Q: What does r²SCAN give for K₂PaMoO₆ in I4/mmm, no. 139?
A: The electron mass (in the ab plane) is 1.6 m_e and the electron mass (along c) is 0.98 m_e.